Calculations on chlorine transfer from adsorbed SiCl₃N(C(CH₃)(NCH₃))(CH₃) to the Co/Si-terminated CoSi(100) surface leaving adsorbed SiCl₂N(C(CH₃)(NCH₃))(CH₃) with rev-vdW-DF2 (remark: DFT didn't follow the whole path) yield a Si-Cl separation at the saddle point for the dissociating bond of 2.14 Å, a magnitude of the imaginary vibrational wavenumber at the saddle point, slab kept rigid of 110 cm-1, a net QTAIM charge on the adsorbate in the transition state of -0.16 e and a zero-point energy contribution to the forward activation barrier of -0.02 eV. With rev-vdW-DF2, we obtain for the reaction SiClCH3* → SiCH3* + Cl* on Si-terminated CoSi2(111) a Si-Cl separation at the saddle point for the dissociating bond of 3.47 Å, a magnitude of the imaginary vibrational wavenumber at the saddle point, slab kept rigid of 34 cm-1, a net QTAIM charge on the adsorbate in the transition state of -0.37 e and a zero-point energy contribution to the forward activation barrier of -0.02 eV. Calculations on the reaction SiCl2N(CH3)2* → SiClN(CH3)2* + Cl* on Si-terminated tetragonal MoSi2(112) with rev-vdW-DF2 yield a Si-Cl separation at the saddle point for the dissociating bond of 2.43 Å, a magnitude of the imaginary vibrational wavenumber at the saddle point, slab kept rigid of 59 cm-1, a net QTAIM charge on the adsorbate in the transition state of -0.61 e and a zero-point energy contribution to the forward activation barrier of -0.03 eV. With rev-vdW-DF2, we obtain for the dissociation of SiClN(C(CH₃)(NCH(CH₃)₂))(CH(CH₃)₂)* into SiN(C(CH₃)(NCH(CH₃)₂))(CH(CH₃)₂)* and Cl* on the Si-terminated NiSi₂(111) surface a Si-Cl separation at the saddle point for the dissociating bond of 2.54 Å, a magnitude of the imaginary vibrational wavenumber at the saddle point, slab kept rigid of 147 cm-1, a net QTAIM charge on the adsorbate in the transition state of -0.49 e and a zero-point energy contribution to the forward activation barrier of -0.03 eV.